compound & case & method & remark & binding energy to the surface (negative if bound) [eV] \\
\hline
SF$_6$ adsorbed on low-cristobalite SiO$_2$(101) with a surface Si–CH$_3$ density of 4.9 nm⁻² & intact molecule, surface coverage 0.61 nm^-2 & HSE06-D3//r²SCAN+rVV10 & not checked against measurements & -0.20 \\